crystal  case  method  remark  result
amorphous In-Ga-Zn oxide (In:Ga:Zn = 1:3:6)  O atom (bonded to 1 Ga and 3 Zn; 2.76 Å from the defect) at interstitial H (charge -1; as H on metal; nearest metals Zn at 1.7 Å, Ga at 1.7 Å, Zn at 2.5 Å, Zn at 2.9 Å and Zn at 3.1 Å)  r2SCAN meta-GGA  not checked against measurements; a learned potential made the glass; usually not the lowest form at this charge; without the cell's charged background, about 0.2 eV higher per unit of positive charge; with the core hole its sign may differ  initial-state O 1s binding-energy shift (relative to its element's mean in the defect-free film) -0.30 eV; initial-state O 1s binding-energy shift (relative to the same atom without the defect) -0.25 eV
amorphous In-Ga-O with In:Ga = 1:5  O atom (bonded to 1 In and 2 Ga; 3.39 Å from the defect) at an O vacancy holding one H (charge +1; as H on metal; the missing O was bonded to 4 Ga; nearest metals Ga at 1.9 Å, Ga at 2.1 Å, Ga at 2.5 Å, Ga at 2.7 Å and Ga at 3.0 Å)  r2SCAN meta-GGA  not checked against measurements; a learned potential made the glass; the structure isn't a minimum in HSE06; includes a lasting rearrangement of the glass; without the cell's charged background, about 0.2 eV higher per unit of positive charge; with the core hole its sign may differ  initial-state O 1s binding-energy shift (relative to its element's mean in the defect-free film) 0.22 eV; initial-state O 1s binding-energy shift (relative to the same atom without the defect) 0.09 eV
a-InGaZnO (In:Ga:Zn = 3:2:1)  O atom (bonded to 3 In and 1 Zn; 3.55 Å from the defect) at an O vacancy holding one H (charge +1; as H on metal; the missing O was bonded to 1 In, 2 Ga and 1 Zn; nearest metals Ga at 1.9 Å, In at 2.4 Å, Zn at 2.5 Å, Ga at 2.6 Å and Ga at 3.5 Å)  r2SCAN meta-GGA  not checked against measurements; a learned potential made the glass; without the cell's charged background, about 0.2 eV higher per unit of positive charge; with the core hole its sign may differ  initial-state O 1s binding-energy shift (relative to its element's mean in the defect-free film) 0.27 eV; initial-state O 1s binding-energy shift (relative to the same atom without the defect) 0.02 eV
amorphous In-Ga-O with In:Ga = 1:2  O atom (neighbours Ga at 1.83 Å (which has 4 O), Ga at 1.93 Å (4 O), Ga at 1.94 Å (5 O)), sample 6, generated by quenching, no defect introduced  r2SCAN meta-GGA  not checked against measurements; a learned potential made the glass  initial-state O 1s binding-energy shift (relative to its element's mean in the defect-free film) 0.61 eV
amorphous Ga-Zn-O with Ga:Zn = 2:1  O atom (neighbours Zn at 1.95 Å (which has 4 O), Ga at 2.02 Å (4 O), Zn at 2.05 Å (4 O), Zn at 2.12 Å (4 O); 3.97 Å from the defect) at an O vacancy (charge +2; the missing O was bonded to 3 Ga; nearest metals Ga at 2.5 Å, Ga at 3.3 Å, Zn at 3.3 Å, Zn at 3.4 Å and Ga at 3.5 Å)  r2SCAN meta-GGA  not checked against measurements; a learned potential made the glass; includes a lasting rearrangement of the glass; without the cell's charged background, about 0.2 eV higher per unit of positive charge; with the core hole its sign may differ  initial-state O 1s binding-energy shift (relative to its element's mean in the defect-free film) 0.57 eV; initial-state O 1s binding-energy shift (relative to the same atom without the defect) 0.68 eV
amorphous In-Ga-Zn oxide (In:Ga:Zn = 2:1:2)  O atom (bonded to 1 In and 2 Zn; 2.87 Å from the defect) at interstitial H (charge +1; as a hydroxyl; nearest metals Zn at 2.3 Å, Ga at 2.5 Å, Zn at 2.5 Å, In at 2.7 Å and Ga at 2.9 Å)  r2SCAN meta-GGA  not checked against measurements; a learned potential made the glass; without the cell's charged background, about 0.2 eV higher per unit of positive charge; with the core hole its sign may differ  initial-state O 1s binding-energy shift (relative to its element's mean in the defect-free film) -0.25 eV; initial-state O 1s binding-energy shift (relative to the same atom without the defect) 0.01 eV
amorphous Ga-Zn-O with Ga:Zn = 1:2  O atom (bonded to 1 Ga and 2 Zn; 1.92 Å from the defect) at an O vacancy (charge +2; the missing O was bonded to 3 Zn; nearest metals Zn at 1.8 Å, Zn at 1.9 Å, Ga at 3.0 Å, Ga at 3.1 Å and Ga at 3.2 Å)  r2SCAN meta-GGA  not checked against measurements; a learned potential made the glass; includes a lasting rearrangement of the glass; without the cell's charged background, about 0.2 eV higher per unit of positive charge; with the core hole its sign may differ  initial-state O 1s binding-energy shift (relative to its element's mean in the defect-free film) -0.14 eV; initial-state O 1s binding-energy shift (relative to the same atom without the defect) 0.55 eV
amorphous In-Ga-Zn oxide (In:Ga:Zn = 2:3:1)  O atom (bonded to 1 In and 2 Ga; 3.21 Å from the defect) at an O vacancy (charge 0; the missing O was bonded to 1 In and 2 Ga; nearest metals In at 1.3 Å, Ga at 1.8 Å, Ga at 2.4 Å, In at 3.3 Å and Zn at 3.5 Å)  r2SCAN meta-GGA  not checked against measurements; a learned potential made the glass; with the core hole its sign may differ  initial-state O 1s binding-energy shift (relative to its element's mean in the defect-free film) -0.28 eV; initial-state O 1s binding-energy shift (relative to the same atom without the defect) -0.13 eV